Task: estimate the LAK result for the (010) face of orthorhombic lead fluoride (7.7 Å thick film).
Answer: ionization potential 6.9 eV

Q: What does DFT (r2SCAN) give for Ca substituting for Y in YB6 in Pm-3m (1 in 4)?
A: The near-Fermi-level density of states (DOS, window half-width ≈ 0.4 eV) is 0.106 states/eV per atom.

Task: estimate the DFT (r2SCAN) result for a (110) film of KCl (about 9 Å thick).
Answer: ionization potential 6.1 eV

Task: estimate the DFT-PBE result for the (110) face of GeSiO4 in #20 (5.1 Å thick film).
Answer: surface formation energy 0.5 J m-2

Q: What does DFT-PBE give for the (11-20) face of O3-NaTiO2 (7.5 Å thick film)?
A: The work function φ is 1.9 eV.

Q: What does DFT-PBEsol give for a neutral niobium monovacancy in niobium dioxide in #88 (Nb-rich limit, 24-atom supercell)?
A: The defect formation enthalpy ΔHf is 2.9 eV.

Task: estimate the DFT-PBE result for selenium on the chlorine site in lithium chloride in #156 (on 1 of 18 sublattice sites).
Answer: substitution energy E_sub 3.4 eV

Q: What does PBE+D3(BJ) give for a two-dimensional (2D) nanosheet of WMoTe4 in #8 (3-layer) (remark: doubtful)?
A: The CBM depth below vacuum is 3.9 eV.